Calculated properties

Crystal; Space group; System; Method; Remark; Result
amorphous InZnO_x (In/Zn = 2/1); -; O atom (bonded to 1 In and 3 Zn at 1.94 to 2.30 Å), undefected host, quenched structure no. 5; r2SCAN with semicore states; "such values missed their lab check; a learned potential made the glass"; quadrupole coupling C_Q of ¹⁷O -2.04 MHz
HZO; Pc; W–vacancy defect pair (WHf–VO), polar orthorhombic phase, Hf and Zr in alternate (001) planes, charge -1, spin 1/2, on the O site with 1 Hf and 2 Zr at a mean 2.11 Å, about C1 symmetry, nucleus: W with 5 O at 2.02 to 2.28 Å and 1 Zr at 2.81 Å, part of the defect and with the most spin; PBEsol on HSE06 geometries; "transition-metal guests' couplings missed their lab check; this charge is never the stable one; the ground state is unsure; the orbital term is left out, and may be large; the isotropic part lacks core polarization"; axial ¹⁸³W hyperfine coupling b (A∥ = a + 2b) -20.8 MHz
formation of Y(SiClF2)Cl2 from YCl3 and SiF2 via gas-phase insertion; -; -; ωB97X-D3(BJ); -; "activation entropy at 298 K and 1 bar (from separated reactants, singlet path) -168.0 J/(mol K); zero-point contribution to the activation enthalpy (from separated reactants, singlet path) 4.8 kJ/mol"
amorphous InGaO_x (In/Ga = 2/1); -; "O atom (bonded to 3 Ga; 3.50 Å from the defect) at interstitial H (charge +1; as a hydroxyl; nearest metals In at 2.4 Å, In at 2.4 Å, In at 3.0 Å, Ga at 3.1 Å and Ga at 3.1 Å)"; r2SCAN meta-GGA; "not checked against measurements; a learned potential made the glass; without the cell's charged background, about 0.2 eV higher per unit of positive charge; with the core hole its sign may differ"; "initial-state O 1s binding-energy shift (relative to its element's mean in the defect-free film) 0.78 eV; initial-state O 1s binding-energy shift (relative to the same atom without the defect) -0.12 eV"
beta-gallium oxide; C2/m; Mg–Ga defect pair (Mg(Ga)–Ga(i)), charge +1, spin 1/2, on the Ga site with 6 O at a mean 2.00 Å, about C1 symmetry, nucleus: Ga with 4 O at 1.82 to 2.02 Å and 1 Ga at 2.48 Å, part of the defect, 2.48 Å from the atom with the most spin; PBEsol on HSE06 geometries; "this charge is never the stable one; the isotropic part lacks core polarization"; "isotropic ⁶⁹Ga hyperfine coupling a 690 MHz; axial ⁶⁹Ga hyperfine coupling b (A∥ = a + 2b) 31.7 MHz"
N vacancy decorated with 2 H atoms in the interfacial region of Si3N4 on the polar faces of GaN; -; 1.4 Å into amorphous Si3N4 from interface 2 (N face, (000-1), of GaN); r2SCAN meta-GGA; "one site in one model; this method missed its lab check"; "Si-H bond length (charge state +1) 1.471 Å; harmonic Si-H stretch wavenumber (charge state +1) 2283 cm-1; anharmonic Si-H stretch wavenumber (charge state +1) 2224 cm-1; harmonic Si-D stretch wavenumber (charge state +1) 1642 cm-1; anharmonic Si-D stretch wavenumber (charge state +1) 1612 cm-1"
a parallel bilayer of CdI2-type ZnBr2 on SnS2 sliding from AbC AbC to AbC BcA stacking; -; sites lettered from the bottom, anions in capitals, strained to a common lattice; r2SCAN+rVV10; not checked against measurements; "lattice constant 3.681 Å; biaxial strain of the SnS2 layer 0.70 %; biaxial strain of the CdI2-type ZnBr2 layer -1.16 %; change in the electrostatic potential step (vacuum above minus below) -21.5 mV; switchable 2D polarization (half the magnitude of the change in the vertical dipole per area) 0.095 pC/m; interlayer binding energy (in AbC AbC stacking) 13.91 meV/Å²"
bare anatase TiO2(001); -; etch step ClF3(g) → ClF (near the surface, with no covalent bond to it) + 2 F (each on 1 Ti), with the surface's O-O formed, and Ti-O parted (ClF3 breaking its Cl-F bond), 1.28 nm² cell; r2SCAN+rVV10; "not checked against measurements; no saddle was found; the surface is metastable, as it has a lower form"; activation barrier (from the start of the path) 0.00 eV
aqueous-phase silicon–nitrogen bond hydrolysis assisted by NH3 in silicon nitride modeled as the Si(NHSiH3)F2-NHSiH3 cluster; -; microsolvated by 3 extra waters, 1 mol/L etchant, associative route, not the most favorable path found; ωB97M-V/C-PCM//B3LYP-D4; "this method missed its lab check; ωB97M-V's Si-N barriers are far below those from measured etch rates"; Gibbs energy barrier at 25 °C (largest rise from the reactants or any minimum reached first) 42.4 kJ/mol
bare Ag(111); -; ordered monolayer of the carboxylic acid C12H24O2 (R-COOH → RCOO* + ½ H2, R = undecyl), 3.97 molecules per nm², 2 per cell; rev-vdW-DF2; "this kind of calculation missed its lab check; such tilts were far too large"; mean tilt of the tails from the surface normal 49.5 degrees
Cl/CoSi(100) (Co/Si termination, O precoverage 10.2 nm⁻²); -; lateral cell area: 1.17 nm²; RPBE//rev-vdW-DF2; "the same calculation in rev-vdW-DF2 missed its lab check on clean surfaces; the surface itself rearranges; the layer rearranges into a lower form than its reference; may include a further rebuilding of the surface"; "adsorption energy (negative if bound) -2.87 eV; change in adsorption energy from the clean surface (positive if weaker) 0.14 eV"
2H-tungsten disulfide; P63/mmc; C–Mo defect pair (CS–MoW), 2H polytype, at the measured lattice, charge 0, atom: Mo with 1 C at 2.02 Å and 5 S at 2.41 to 2.43 Å, part of the defect; r2SCAN ΔSCF; such values missed their lab check, which had only other elements; "core-level Mo 3d binding-energy shift (relative to Mo on W's site at charge 0) -0.17 eV; initial-state part of the Mo 3d shift (relative to Mo on W's site at charge 0) -0.19 eV; final-state (screening) part of the Mo 3d shift (relative to Mo on W's site at charge 0) 0.02 eV"
Ru(acac)2(CO)2 adsorbed on Ru(10-15) precovered with 5.9 CO per nm²; -; 1.69 nm² cell, acac: acetylacetonate; optB88-vdW//rev-vdW-DF2; "the same calculation in rev-vdW-DF2 missed its lab check on clean surfaces; an adsorbed state may be short-lived; it binds differently on the clean surface"; change in adsorption energy from the clean surface (positive if weaker) 0.68 eV
hydroxylated monoclinic HfO2(-111), with 2.3 terminal OH and 2.3 bridging OH per nm²; -; reaction O-H* + NiCp2 → O-Ni(C5H5)* + CpH (first ligand exchange), 1.31 nm² cell; r2SCAN+rVV10; -; zero-point correction to the adsorption energy before reaction 0.03 eV
monoclinic zirconia; -; La–Ta defect pair (LaZr–TaZr), charge -1, spin 1/2, about C1 symmetry, nucleus: Zr with 7 O at 2.02 to 2.29 Å, 3.96 Å from the atom with the most spin; HSE06 hybrid DFT; not checked against measurements; "quadrupole coupling eQVzz/h of ⁹¹Zr -30.3 MHz; field-gradient asymmetry η 0.56"
gaseous Zr(SH); -; name: (sulfanyl)zirconium; CCSD(T)//ωB97X-D3(BJ); "not checked against measurements; a ground state's spin is unsure; the neutral has a lower form; this method's vertical and adiabatic electronic energies are in an impossible order, so at least one is poor"; adiabatic electron affinity (the anion is rearranged) 3.01 eV